Computed values

r2SCAN+rVV10 run on clean (100) surface of TiN, Mo(CO)6 adsorbed on a full inhibitor layer of ethanethiol (bound by EtSH → C2H5S* + ½ H2; 5.0 per nm²), less one molecule per cell,, simulation cell cross-section 1.78 nm² finished: shortest distance from the molecule's O to the surface's Ti = 2.30 angstrom, precursor Mo height relative to the top of the undisturbed layer (highest heavy atom) = 0.0 angstrom, Q_Bader(adsorbate) = -0.19 e